F substituting for O (site 4 of 8) in NbWV2O8 [Cm] (1 in 24) was studied in PBEsol, where its mean density of states in a window of roughly ±0.4 eV centred on E$_F$ equals 0.441 states/eV per atom, its DOS spin polarization near E$_F$ equals 59.24 %, its net spin magnetic moment per cell equals 14.43 Bohr magnetons and its largest on-site spin moment equals 1.566 Bohr magnetons.